First-principles data

compound	symmetry	functional	result	experiment
silver	Fm3̄m, No. 225	DFT-LDA	N(E) within ~0.2 eV of E_F 0.256 states/eV per atom; Fermi-surface average of v_F 14.38 10⁵ m/s	-
TiNbCo₄Al₂	R3̄m, No. 166	DFT (PBEsol)	N(E) within ~0.2 eV of E_F 0.489 states/eV per atom; spin polarization P close to the Fermi level 77.74 %; max. atomic spin moment m_s 0.867 μB	-
ZrNbC₂	P4/mmm, No. 123	DFT (PBE)	N(E) within ~0.2 eV of E_F 0.318 states/eV per atom; Fermi-surface average of v_F 6.609 10⁵ m/s; polycrystalline shear modulus in the Voigt-Reuss-Hill approximation 190.3 GPa; Hill Young's modulus E_H 458.9 GPa; elastic stiffness constant C11 494.8 GPa; elastic stiffness constant C12 166.7 GPa	Zr0.5Nb0.5C (alloy, Fm-3m): Young's modulus 451 GPa (before irradiation)
HfW	R3̄m, No. 166	DFT (PBEsol)	N(E) within ~0.2 eV of E_F 1.297 states/eV per atom; Fermi-surface average of v_F 4.779 10⁵ m/s; energy relative to the P4/mmm phase 90.01 meV atom⁻¹	-